First-principles data

Formula; Symmetry; System; Functional; Remark; Result
InGaZnO4 quenched into the amorphous state at 270 K ps⁻¹; -; "Ga atom (bonded to 5 O; 3.42 Å from the defect) at interstitial H (charge -1; as a hydroxyl; nearest metals Ga at 2.3 Å, Ga at 2.6 Å, In at 2.9 Å, Ga at 2.9 Å and Zn at 3.0 Å)"; DFT-r2SCAN; "not checked against measurements; a learned potential made the glass; metals trap two of the electrons, and in HSE06 such forms are almost never as stable as charge +1; includes a lasting rearrangement of the glass; without the cell's charged background, about 0.2 eV higher per unit of positive charge; with the core hole its sign may differ"; "initial-state Ga 1s core-level binding energy shift relative to the Ga average in the defect-free film 0.25 eV; initial-state Ga 1s core-level shift (CLS) from the same atom's binding energy in the pristine structure -0.04 eV"
ABC thermal ALD process for Rh on Rh(111) (A = Rh(C2H4)2(acac), B = O2, C = CH3OH); -; doses: 10 Pa for 2 s then 100 Pa for 10 s then 100 Pa for 10 s, with 5 s purges, acac: acetylacetonate; a mean-field microkinetic model on rev-vdW-DF2 (worse than guessing on published processes); "this model missed its lab check; depends on steps whose barriers are unknown; the model has no sink for the precursor's carbon, so any that stays limits growth; self-limited growth"; "net Rh growth per cycle at 100 °C 0.81 atoms/nm²; net Rh growth per cycle at 200 °C 1.7 atoms/nm²; net Rh growth per cycle at 300 °C 2.5 atoms/nm²; net Rh growth per cycle at 400 °C 2.3 atoms/nm²"
reaction HCOOH* → HCO* + OH* on Ru(0001) precovered with 1.9 (EtCp) per nm²; -; slab cell with a surface area of 1.59 nm²; optB88-vdW//rev-vdW-DF2; the same calculation in rev-vdW-DF2 missed its lab check on clean surfaces' barriers; forward barrier Ea,fwd, referenced to the adsorbed reactant 0.23 eV
polar orthorhombic (Pca21) ZrO2 with Co on 3.12% of the cation sites and compensating vacancies on 1.56% of the O sites; -; 0 GPa, Zr31CoO63 quasirandom supercell, single configuration; DFT-r2SCAN; not checked against measurements; "polycrystalline bulk modulus in the Hill approximation 196 GPa; G_VRH 99 GPa"
NH2- and NH-covered beta-phase Si3N4(0001) (6.0 and 6.0 per nm², respectively); -; "C atom (in C4H15HfN4; bonded to 3 H and N; one of 4 alike) of the adsorbed product of the step N-Hf(NMe2)3* + N2H4 → N-Hf(NMe2)2(NHNH2)* + HNMe2 (earlier: Hf(NMe2)4 binds at N-H and loses NMe2 as HNMe2), adsorbate coverage of 0.67 per nm²"; PBEsol ΔSCF on r2SCAN+rVV10 geometries; "its lab check passed, but had no case like this; the product may have lower forms"; C 1s BE (vs. E_vac of the adsorbate-free surface, one-point calibration to experiment) 289.22 eV
Si dangling bond backed by two O and one Si near the SiO2/Si(001) interface (model 2); -; 0.9 Å into the amorphous SiO2 from interface 1, total charge 0, reaction: Si• + HF → Si-F + H; HSE06 + transition-state theory with a kT/h prefactor; "one path at one site in one model; a route with other bond changes is lower; the released atom ends up bonded, not free; an end point may not be fully relaxed; more than one step, with one saddle converged; the path dips below its start; not checked against measurements"; "lg(kf/s⁻¹), ZPE-corrected, at 125 °C 2.6; lg(kf/s⁻¹), ZPE-corrected, at 400 °C 7.0"
a-In-Zn-O (cation ratio In:Zn = 1:1); -; "O atom (bonded to 3 In and 1 Zn; 3.13 Å from the defect) (the higher in coupling of 2 such) at an O vacancy (charge 0; the missing O was bonded to 2 In and 3 Zn; nearest metals Zn at 1.7 Å, In at 2.0 Å, Zn at 2.2 Å, Zn at 2.6 Å and In at 2.6 Å)"; LAK on r2SCAN geometries; "such values missed their lab check; a learned potential made the glass"; nuclear quadrupole coupling constant C_Q of ¹⁷O -1.71 MHz
gaseous MoH(CO)2; -; name: dicarbonylhydridomolybdenum; ωB97M-V//ωB97X-D3(BJ); -; ground-state 2S + 1 value 2
Ag; Fm-3m; free-standing 1.51 nm diameter [110] nanowire, 30 atoms per repeat, 300 K, current along the wire; PBEsol on rescaled r2SCAN geometries; not checked against measurements; "Sharvin conductance 21.7 G₀; Sharvin conductance per unit area 0.967 ×10¹⁵ S/m²; specific ballistic conductance (G/A) divided by its bulk value 1.05; electrical conductivity normalized to the bulk value for the same constant relaxation time 0.908"
single V atom on freestanding pristine monolayer GaSe; -; TS for passing through the sheet; r2SCAN+rVV10; the highest hop lies on one face, not in the crossing; "perpendicular distance from the mid-plane of the sheet 4.21 Å; Bader effective charge of V, positive for electron loss 0.56 e; Hirshfeld-partitioned spin magnetization on V 3.97 μ_B; net spin magnetization 5 μ_B; minimum V–Se distance 2.58 Å; ΔE_def(sheet) 0.15 eV"
the reaction SiHOH* → OH* + SiH* on Mo(321); -; -; optB88-vdW//rev-vdW-DF2; "the same calculation in rev-vdW-DF2 missed its lab check; further bonds break past the saddle"; forward barrier Ea,fwd, referenced to the adsorbed reactant 0.21 eV
silicon dangling bond backed by one germanium, one oxygen and one silicon atom near the interface of HfO2/SiO2 on Si0.75Ge0.25(001) strained to the silicon lattice; -; 0.6 Å into the Si0.75Ge0.25 from interface 1, the upper (001) face of Si0.75Ge0.25 against SiO2, total charge 0, reaction: Si-H + HCl → Si-Cl + H2; r2SCAN + transition-state theory with a kT/h prefactor; "one path at one site in one model; an end point may not be fully relaxed; not checked against measurements"; "lg(kf/s⁻¹), ZPE-corrected, at 125 °C -20.2; lg(kf/s⁻¹), ZPE-corrected, at 400 °C -6.5; log10 of the ZPE-corrected reverse rate constant in s⁻¹ at 125 °C -15.3; log10 of the ZPE-corrected reverse rate constant in s⁻¹ at 400 °C -3.5"